First-principles data

1. NaMgPd3Hg4 (space group P6/mmm): r2SCAN calculated density 9.93 g/cm3, energy above the convex hull of competing phases 98 meV/atom, atomization energy per atom 2.16 eV atom⁻¹, total DOS at the Fermi energy 0.37 per eV per atom
2. NaLiZn4In2Te8 (space group P-4): HSE06 calculated density 5.00 g/cm3, energy above the convex hull of competing phases 28 meV/atom
3. rhombohedral VMgO$_2$ (space group R$\bar{3}$m, No. 166): r2SCAN+U calculated density 4.61 g/cm3
4. Rb2SiO3 (space group Cmcm): r2SCAN calculated density 3.72 g/cm3, atomization energy per atom 4.92 eV atom⁻¹